Within DFT-PBEsol, BaMo2O4 [Imma] is found to have a maximum atom-resolved spin moment of 1.744 Bohr magnetons.
Within DFT-r2SCAN, Si2CGe [Pmc2_1] (biaxial ε∥ = -0.5%, (100) plane) is found to have a unit-cell edge length a of 3.447 angstrom, a b-axis lattice constant of 6.062 angstrom, a unit cell dimension c of 5.695 angstrom, a calculated density of 3.930 g cm⁻³, an average distance from each atom to its closest neighbor of 2.031 angstrom and a smallest first-neighbour distance of carbon of 1.910 angstrom.